DFT results

calcium difluoride (CaF₂) (space group Fm3̄m, cubic); r2SCAN meta-GGA; C66 35.6 GPa [lab value: C66 = 33.8 GPa (fluorite, single crystal)]